Calculated properties

[HSE06 (partly with r2SCAN force constants) + T-matrix and Boltzmann transport] 3C-silicon carbide, substitutional bromine on the carbon site (Br_{C}), defect charge +3, concentration 1e20 cm⁻³, carrier-phonon scattering not included (remark: the same calculation in r2SCAN missed its lab check on dopants that give free carriers; the defect's scattering is probably a little low; may not be converged in the phonon mesh; from a small supercell, whose images affect the defect strongly): lattice thermal conductivity at 300 K with defect scattering from force-constant changes only = 310 W/m-K